Simulation summary

Within TM, the Ta-Nb-Mo-W compound Ta₂Nb₄Mo₃W₃ [Cm] (remark: doubtful: it includes the strain energy of another functional's geometry) is found to have an excess enthalpy over a mechanical mixture of P2/m TaNb₂Mo₃ and P2/m TaNb₂W₃ of -0.959 meV atom⁻¹.